Calculated properties

[r²SCAN] cubic Cu4CoNb (F-43m), +3% biaxial strain in the (001) plane, other dimensions held: mean distance to the nearest neighbour = 2.506 Å, shortest distance from Nb to its first shell of neighbours = 2.781 Å, longest distance from Nb to its first shell of neighbours = 2.938 Å
[r2SCAN+D3(BJ)] C9H5N (P-1), +1.5% biaxial strain in the (001) plane, other dimensions held: mean distance to the nearest neighbour = 1.148 Å, shortest distance from H to its first shell of neighbours = 1.081 Å, longest distance from H to its first shell of neighbours = 1.085 Å
[r²SCAN] L12 Rh3V, +1.6% biaxial strain in the (001) plane, other dimensions held: mean distance to the nearest neighbour = 2.694 Å, shortest distance from V to its first shell of neighbours = 2.694 Å, longest distance from V to its first shell of neighbours = 2.715 Å
[HSE06+D3] monoclinic ordered In0.75Ga0.25Te0.25Se0.5S0.25 (P2/m), +0.75% shear strain between [100] and [010]: mean distance to the nearest neighbour = 2.568 Å, shortest distance from S to its first shell of neighbours = 2.425 Å, longest distance from S to its first shell of neighbours = 2.578 Å
[PBEsol] monoclinic IrTa9 (C2/m), on the lattice of V9Ir: mean distance to the nearest neighbour = 2.535 Å, mean distance from the Ta site to its first shell of neighbours = 2.695 Å
[HSE06] trigonal AgScSe2 (P-3m1), +2.25% biaxial strain in the (10-10) plane, other dimensions held: mean distance to the nearest neighbour = 2.780 Å, shortest distance from Ag to its first shell of neighbours = 2.932 Å, longest distance from Ag to its first shell of neighbours = 2.954 Å
[r²SCAN] tetragonal WHfO4 (P4/nmm), +2% biaxial strain in the (001) plane, other dimensions held: mean distance to the nearest neighbour = 2.177 Å, shortest distance from O to its first shell of neighbours = 2.163 Å, longest distance from O to its first shell of neighbours = 2.559 Å
[PBEsol] monoclinic Pt2PdCo2 (C2/m), on the lattice of Co2PdNi2: mean distance to the nearest neighbour = 2.437 Å, mean distance from the Pt site to its 12 nearest neighbours = 2.545 Å